First-principles data

HSE06 gives Pu2Pt2Sn in P4/mbm a computed band gap E_g of 0.0 eV.
HSE06+D3(BJ) predicts that C6H4N2O4 in P21/c has an onset energy of strong light absorption (abs. coeff. 10/μm) of 3.430 eV, a reflectance at 589 nm of 11.42 %, a n(589 nm) of 2.021, an optical extinction coefficient at a wavelength of 589 nm of 0.000, a n(193 nm) of 1.212 and an optical extinction coefficient at a wavelength of 193 nm of 0.784.
PET-OMat-S (machine-learned potential) predicts that Fe2RuMn3Ni2 in R3m has a VRH shear modulus G of 85.30 GPa, an E_VRH of 211.3 GPa, an elastic constant C11 of 282.0 GPa, an elastic constant C12 of 75.50 GPa, an elastic constant C13 of 44.15 GPa and an elastic constant C33 of 320.2 GPa.
PBEsol predicts that MoGaOF2 in P4/mmm (remark: doubtful) has a largest atomic spin magnetic moment of 0.307 μ_B.
r2SCAN gives MgHf3N in Pm-3m a mean density of states in a window of roughly ±0.2 eV centred on E_F of 0.550 states/eV per atom, a VRH shear modulus G of 65.56 GPa, an E_VRH of 171.4 GPa, an elastic constant C11 of 233.0 GPa, an elastic constant C12 of 105.4 GPa and an elastic constant C44 of 66.76 GPa.
PBEsol predicts that CeAu2Si2 in I4/mmm (on the lattice of CeCu2Si2) has a mean density of states in a window of roughly ±0.2 eV centred on E_F of 1.216 states/eV per atom.
rVV10 gives C20H10N4O2 in P-1 (at 3 GPa) a hole eff. mass (directional harmonic avg.) of 2.411 m₀.
HSE06+D3(BJ) gives C6H8B2O4 in P-1 a computed band gap E_g of 4.1 eV.
HSE06 predicts that HfPdCu in I4mm (-0.5% biaxial strain in the (110) plane) has a volume per atom of 16 A^3/atom.
rev-vdW-DF2 gives alpha-IrSn4 a mean density of states in a window of roughly ±0.4 eV centred on E_F of 0.281 states/eV per atom.
PBEsol predicts that AgIn3 in Pmmn has a volume per atom of 23 A^3/atom.
LDA gives CoI3 in C2/m (+0.8% uniaxial strain along [010]) a computed band gap E_g of 0.5 eV.
PBEsol gives La6Co2Pt in P-31m (on the lattice of La6Co2Ni) an elastic constant C33 of 42.70 GPa, an elastic constant C44 of 7.87 GPa and a Voigt-Reuss-Hill Poisson ratio ν_VRH of 0.333.
r2SCAN gives Cu2VGaO4 in P-6m2 (on the lattice of Cu2AlGaO4) a mean density of states in a window of roughly ±0.4 eV centred on E_F of 0.269 states/eV per atom, a spin polarisation in the vicinity of the Fermi level of 99.85 % and a largest atomic spin magnetic moment of 1.588 μ_B.
PBEsol predicts that Ca4MgIn3 in R-3m has a mean density of states in a window of roughly ±0.2 eV centred on E_F of 0.476 states/eV per atom, a VRH shear modulus G of 22.39 GPa, an E_VRH of 55.56 GPa, an elastic constant C11 of 78.04 GPa, an elastic constant C12 of 19.75 GPa and an elastic constant C13 of 9.35 GPa.
PBEsol gives ScCu2Zn in Fm-3m a mean density of states in a window of roughly ±0.4 eV centred on E_F of 0.548 states/eV per atom.